Computed values

Calculations on intermetallic NiSn (C2/m, No. 12) with PBEsol yield an elastic-constant Debye temperature T_D of 341.6 K.

With r²SCAN, we obtain for tantalum cobalt germanide (TaCoGe) (P4_222, No. 93) a calculated band gap E_g of 0.0 eV.

With r²SCAN, we obtain for lanthanum nickel sulfide (LaNi2S4) (I4_1/a, No. 88) (magnetic ordering: ferromagnetic) a total magnetic moment per atom of 0.1 Bohr magnetons per atom.

Calculations on Al2NbVO8 (Pmma) with PET-MAD-S 1.6 (machine-learned potential) yield a V/N of 12 Å3/atom.

Calculations on indium cadmium sulfide (In4CdS3) (P2/c, No. 13) with vdW-DF-cx yield a density of states within about 0.4 eV of the Fermi energy of 0.294 states/eV per atom.

Calculations on strontium copper zinc antimonide (Sr3Cu2Zn2Sb4) (P-3m1, No. 164) with HSE06 (remark: doubtful: it includes the strain energy of another functional's geometry) yield a heat of formation of -0.7 eV/atom.

With HSEsol, we obtain for zirconium palladium selenide (Zr6PdSe2) (P-62m, No. 189) a calculated band gap E_g of 0.0 eV.

With r2SCAN+rVV10, we obtain for zirconium manganese nickel telluride (ZrMnNi4Te6) (Pm, No. 6) (remark: doubtful) a V/N of 23 Å3/atom.

Calculations on Mg4 O8 Si1 Sn1 (P3m1, No. 156) (uniaxial strain ∥ [1-100]: +2%) with LDA yield an average electron effective mass of 0.42 m_0.

Calculations on KLiCrO4 (I-4) (-1% biaxial strain in the (001) plane) with r²SCAN (remark: doubtful) yield a harmonic mean of the directional hole effective masses of 5.332 m_0.

Calculations on intermetallic Ni5Mn3 (I4/mmm, No. 139) with r²SCAN yield a heat of formation of -0.2 eV/atom.

With SG4, we obtain for intermetallic Ba8Cu3Au3Zn2 (Fmm2, No. 42) (ordered Fmm2 structure with 25% unlike-atom pairs) (remark: doubtful: it includes the strain energy of another functional's geometry) an energy relative to the Fmm2 ordering with 100% unlike pairs of -1.919 meV atom⁻¹.

Calculations on intermetallic Ti4PtGa (I422, No. 97) with MGGAC yield a density of states within about 0.2 eV of the Fermi energy of 1.200 states/eV per atom.

With OFR2, we obtain for yttrium scandium indium nitride (YSc2InN) (P4/mmm, No. 123) (biaxial ε_∥ = +1.5%, (100) plane) a density of states within about 0.2 eV of the Fermi energy of 0.495 states/eV per atom, an elastic strain energy of 5.428 meV atom⁻¹ and an avg. in-plane stress (+ = tension) of 3.184 GPa.

With PBEsol+SOC, we obtain for chromium iron silicide (CrFeSi2) (Fm-3m, No. 225) a total magnetic moment per atom of 0.3 Bohr magnetons per atom.

Calculations on lithium aluminum tungsten oxide (LiAlW2O8) (P-3m1, No. 164) with AM05 yield a V/N of 13 Å3/atom.

With r²SCAN, we obtain for calcium titanium oxide (Ca3Ti2O7) (Imm2, No. 44) a harmonic mean of the directional hole effective masses of 1.335 m_0.

With rVV10+SOC, we obtain for H1 I2 Sc1 (R3m, No. 160) an average electron effective mass of 1.04 m_0.

With PET-OMat-S (machine-learned potential), we obtain for uranium platinum silicide (UPt2Si2) (I4/mmm, No. 139) (remark: doubtful: the cell is unstable against strain in DFT) a shear modulus (VRH average) of 39.43 GPa, a modulus of elasticity (Hill average) of 108.5 GPa, an isotropic Poisson ratio (VRH) of 0.376, a polycrystalline longitudinal sound velocity of 3.855 km/s, a transverse elastic wave velocity in the polycrystal of 1.718 km/s and an elastic-constant Debye temperature T_D of 224.4 K.

Calculations on Cd1 S1 Se5 Zn5 (P3m1, No. 156) (uniaxial strain ∥ [11-20]: -1.6%) with r²SCAN yield an average electron effective mass of 0.13 m_0.

With LAK, we obtain for strontium palladium copper germanide (SrPdCuGe2) (I-4m2, No. 119) a density of states within about 0.2 eV of the Fermi energy of 0.445 states/eV per atom.

With HSE06+D3(BJ), we obtain for C14H14Cl2N2OZn (P-1) (remark: doubtful: the cell isn't fully relaxed) an average electron effective mass of 4.62 m_0.

With HSE06, we obtain for intermetallic YPtSn (F-43m, No. 216) an elastic tensor component C44 of 27.86 GPa, an isotropic Poisson ratio (VRH) of 0.346, a polycrystalline longitudinal sound velocity of 3.998 km/s, a transverse elastic wave velocity in the polycrystal of 1.938 km/s and an elastic-constant Debye temperature T_D of 224.5 K.

Calculations on As3 Ga1 In4 P2 (R3m, No. 160) with PBEsol yield a V/N of 26 Å3/atom.